DFT results

With HSE06, we obtain for neutral antisite copper on the aluminum sublattice in Al2Cu9Sc in C2/m (36-atom cell, from the pure elements) (remark: doubtful: it includes the strain energy of another functional's geometry) a formation enthalpy of 0.68 eV.

Calculations on niobium-site tantalum in a sheet of NbTe3 (1 in 8) with PET-OMat-S (machine-learned potential) yield a substitution energy of 0.35 eV.

With r2SCAN+rVV10, we obtain for the (010) surface of Sc2CoSiGe in C2/m (5.9 Å film) an electron work function of 4.09 eV.

With r2SCAN+rVV10, we obtain for the (100) surface of TlCuBiCl6 in C2 (13.8 Å film) a highest spin magnetic moment among all atomic sites of 0.584 μB.

Calculations on In3P2As in C2 with PET-OMAD-S (machine-learned potential) yield a Voigt–Reuss–Hill shear modulus of 29.44 GPa, an isotropic Young's modulus in the Voigt–Reuss–Hill (VRH) scheme of 76.11 GPa, a Poisson's ratio (Voigt–Reuss–Hill average) of 0.293, a theoretical Vickers hardness (H_v, empirical model) of 4.445 GPa, a polycrystalline longitudinal elastic wave velocity v_l of 4.454 km s⁻¹ and an aggregate shear-wave velocity V_S of 2.411 km s⁻¹.

With r²SCAN, we obtain for lanthanum-site yttrium (next to 2 As, 1 P and 3 Se) in La8As3PSe4 in R-3m (1 in 16) a lattice constant a of 8.633 Å, a cell parameter along the c axis of 21.30 Å, a ⟨d⟩ from the doped site to its 6 NNs of 2.977 Å and a relative change in volume per atom of -1.018 %.

With B3LYP, we obtain for bromine-site selenium (site 1 of 3) in sodium tetrabromogallate (NaGaBr4) in Pnma (1 in 16) a theoretical largest gap near E_F of 2.173 eV, a theoretical gap between the highest occupied and lowest unoccupied levels of 1.969 eV, a net spin magnetization integrated over the cell of 1 μB and a highest spin magnetic moment among all atomic sites of 0.548 μB.

Calculations on In2Pd4La in I4/mmm with optB86b-vdW (remark: doubtful: it includes the strain energy of another functional's geometry) yield a heat of formation of -0.69 eV per atom.

Calculations on Rh2Cs2SeS3 in Cm with RPA@r2SCAN yield a heat of formation of -0.89 eV per atom.

With r2SCAN+D3(BJ), we obtain for silicon-site lithium in CdI2-type silicon disulfide (1 in 9) a lattice constant a of 3.290 Å, a cell parameter along the c axis of 5.611 Å, a ⟨d⟩ from the doped site to its 6 NNs of 2.425 Å and a relative change in volume per atom of -2.758 %.

With MACE-MPA-0+D3(BJ) (machine-learned potential), we obtain for the (10-10) surface of SrCa2O3 in P-3m1 (12.0 Å film) a specific surface energy of 2.14 J/m2.

Calculations on a substitutional cobalt impurity in A7 antimony (1 in 32) with r²SCAN (remark: doubtful) yield a substitution energy of 1.79 eV.